rVV10 gives LiSc4Co2 in R-3m (on the lattice of LiSc4Ir2) an electronic density of states near the Fermi level (within about 0.2 eV) of 0.959 states/eV per atom.

When unstrained Ni (Fm-3m) is measured, the saturation moment per atom is 0.6 μB (bulk). r2SCAN meta-GGA predicts that hexagonal close-packed nickel (biaxially strained by -1% in the (10$\bar{1}$0) plane) has a net magnetic moment μ of 0.73 μB per atom.